Computed values

Crystal; Symmetry; Case; lab value; Theory; Remark; Result
monoclinic Ti₂Sn₂O₇; C2/m; -; -; DFT-LDA; doubtful: it includes the strain energy of another functional's geometry; enthalpy of formation -2.50 eV/atom
rhombohedral ScAgSe₂; R3m; +3% uniaxial deformation along [0001], cell otherwise fixed; -; r2SCAN+D3(BJ)-ATM; -; "mean electronic dielectric constant ε∞ 8.299; n_avg (long-wavelength limit, mean over directions) 2.881"
rhombohedral Al₇P₂As₃Sb₂; R3m; -; -; r²SCAN; -; calculated bandgap 0.72 eV
tetragonal Na₂ScGaS₄; I-4; -; -; DFT-LDA; doubtful; hole effective mass mh* harmonically averaged over directions 3.035 mₑ
Zr₂SnC MAX phase; -; -; -; HSE; -; calculated bandgap 0.00 eV
rhombohedral Li₂HfCl₆; R-3; uniaxially strained by -2% along [11-20]; -; PET-OMat-S+D3(BJ) (machine-learned potential); -; "strain energy Es 1.261 meV atom⁻¹; longitudinal stress in uniaxial tension (+) or compression (−) -0.923 GPa"
Ni2GaSb; P-6m2; on the lattice of Ni2SnSb; -; GGA-PBEsol; -; resistivity ρ at 300 K 10.5 micro-ohm cm
rhombohedral InFeNAs; R3m; -; -; DFT-LDA; doubtful; enthalpy of formation 0.09 eV/atom
cubic HfNi₄Cu; F-43m; -; -; GGA-PBEsol; -; resistivity ρ at 300 K 14.2 micro-ohm cm
AlB2-type YB2; P6/mmm; -; -; DFT-LDA; -; enthalpy of formation -0.64 eV/atom
cubic As₃BN₄; P-43m; fixed In₃BN₄ cell; -; r²SCAN; -; D(E) averaged from about 0.2 eV below to about 0.2 eV above EF 0.553 states/eV per atom
TiWSi4; F222; -; -; HSE; -; calculated bandgap 0.00 eV
tetragonal BaPbNb₂N₂O₄; I4mm; -; -; r²SCAN; -; average volume per atom 14.6 A^3/atom
tetragonal YNiHgGe₂; I-4m2; +2.25% isotropic strain within the (001) plane; -; r²SCAN; without LO-TO splitting; highest phonon wavenumber at q = 0 (without LO–TO splitting) 272 cm-1
tetragonal MgHgZn₂Se₄; I-42m; -; -; AK13; -; conduction-band effective mass 0.26 mₑ
tetragonal CuInSe₂; P-4m2; -; CuInSe2 (I-42d): formation enthalpy = -200 kJ/mol; DFT-LDA; -; enthalpy of formation -0.40 eV/atom